| formula | method | result |
|---|---|---|
| Br in place of one N atom 4.3 Å below the TiN(100) surface | rev-vdW-DF2 | vertical offset of Br above the highest atoms of the clean substrate -4.15 Å; distance of Br from the ideal lattice position 0.15 Å; shortest Br–Ti distance 2.37 Å; partial charge on Br from Bader analysis -0.70 e; maximum host-atom displacement Δr_max 0.47 Å |
| Si-terminated NiSi2(111) slab with Br substituted at one Si site 3.0 Å below the surface | rev-vdW-DF2 | vertical offset of Br above the highest atoms of the clean substrate -3.16 Å; distance of Br from the ideal lattice position 0.12 Å; shortest Br–Ni distance 2.42 Å; shortest Br–Si distance 2.77 Å; partial charge on Br from Bader analysis -0.34 e; maximum host-atom displacement Δr_max 0.24 Å |